{"formula": "P on S's site in free-standing monolayer 1T-ZrS2", "xc": "r²SCAN+rVV10", "remark": "one charge is never the lowest in HSE06 (negative U); such values missed their lab check", "ε(+/0) − Ev [eV]": 0.60, "Ec − ε(+/0) [eV]": 0.93, "ε(+1/0) − E_vac [eV]": -6.20, "ε(0/-) − Ev [eV]": 0.46, "Ec − ε(0/-) [eV]": 1.07, "ε(0/-1) − E_vac [eV]": -6.34}
{"formula": "Si2ON2", "sg": "Cmc21", "case": "interstitial B", "xc": "r²SCAN with HSE06 band edges", "remark": "a lower state may be missing; an unsure finite-size correction; the host's gap may be too narrow", "ε(3+/2+) − Ev [eV]": 1.28, "Ec − ε(3+/2+) [eV]": 5.34}
{"formula": "beta-Si3N4", "sg": "P63/m", "case": "point defect C_i, net spin 1 μB at charge -1 and 0 μB at charge -2, in a metastable form at charge -2", "xc": "HISS", "remark": "this method missed its lab check", "ε(-/2-) − Ev [eV]": 4.35, "Ec − ε(-/2-) [eV]": 2.28}
{"formula": "orthorhombic GeAsSe", "sg": "Pnna", "case": "point defect Si_i", "xc": "r²SCAN+rVV10 with HSE06 band edges", "remark": "a lower state may be missing; the guest may have taken a host atom's site", "ε(+/0) − Ev [eV]": 1.02, "Ec − ε(+/0) [eV]": 1.25}
{"formula": "Ta on W's site beside an adatom of H in free-standing monolayer 2H-WSe2", "xc": "rev-vdW-DF2", "remark": "the same atoms are lower as another defect; such values missed their lab check", "ε(0/-) − Ev [eV]": 1.75, "Ec − ε(0/-) [eV]": -0.15, "ε(0/-1) − E_vac [eV]": -3.57, "ε(-/2-) − Ev [eV]": 2.09, "Ec − ε(-/2-) [eV]": -0.49, "ε(-1/-2) − E_vac [eV]": -3.22}
{"formula": "Ge_Sn in free-standing puckered monolayer SnS", "xc": "dielectric-dependent range-separated hybrid r²SCAN", "remark": "one charge is never the lowest in HSE06 (negative U); an unsure charge correction; such values missed their lab check", "ε(2+/+) − Ev [eV]": 0.52, "Ec − ε(2+/+) [eV]": 2.56, "ε(+2/+1) − E_vac [eV]": -5.15}
{"formula": "tetragonal HfSiO4", "sg": "I41/amd", "case": "point defect Ru_Hf", "xc": "r²SCAN with HSE06 band edges", "remark": "less sure for a partly filled d or f shell; the host's gap may be too narrow", "ε(-/2-) − Ev [eV]": 4.91, "Ec − ε(-/2-) [eV]": 2.33}
{"formula": "quartz (SiO2)", "sg": "P3221", "case": "H_i-C_O complex, net spin 0 μB at charge +1 and 1 μB at charge 0", "xc": "hybrid DFT (HSE06)", "ε(+/0) − Ev [eV]": 1.60, "Ec − ε(+/0) [eV]": 6.22}
{"formula": "4H-SiC", "case": "H_i-P_Si complex, on the hexagonal site of Si, net spin 1 μB at charge +1 and 0 μB at charge 0, in a metastable form at charge 0", "xc": "DFT (r2SCAN)", "remark": "one charge is never the lowest (negative U); this method missed its lab check", "ε(+/0) − Ev [eV]": 1.08, "Ec − ε(+/0) [eV]": 1.53}
{"formula": "monoclinic HfO2", "case": "H_i-La_Hf complex, net spin 1 μB at charge +1 and 0 μB at charge 0, in a metastable form at charge 0", "xc": "DD-r²SCAN", "ε(+/0) − Ev [eV]": 1.01, "Ec − ε(+/0) [eV]": 5.57}
{"formula": "rutile SnO2", "sg": "P42/mnm", "case": "point defect Ag_Sn", "xc": "DD-RSH-CAM", "remark": "less sure for a partly filled d or f shell; the host's gap may be too wide", "ε(+/0) − Ev [eV]": 1.46, "Ec − ε(+/0) [eV]": 2.68, "ε(0/-) − Ev [eV]": 1.85, "Ec − ε(0/-) [eV]": 2.29, "ε(-/2-) − Ev [eV]": 3.45, "Ec − ε(-/2-) [eV]": 0.69}
{"formula": "diamond cubic Si", "sg": "Fd-3m", "case": "point defect Mn_i", "xc": "DD-RSH-CAM", "remark": "a lower state may be missing; a less sure level; may be too deep; less sure for a partly filled d or f shell; this method missed its lab check", "ε(2+/+) − Ev [eV]": 0.69, "Ec − ε(2+/+) [eV]": 0.40, "ε(+/0) − Ev [eV]": 1.09, "Ec − ε(+/0) [eV]": 0.00, "observed": "Si (Fd-3m): defect level above the valence band = 0.24 eV (for Mn, interstitial Mn, double donor, +/++ transition), defect level above the valence band = 0.27 eV (for Mn, double donor, interstitial, activation energy), defect level above the valence band = 0.75 eV (for Mn, donor (0/+), interstitial), defect level below the conduction band = 0.46 eV (for Mn, interstitial Mn, donor, 0/+ transition)"}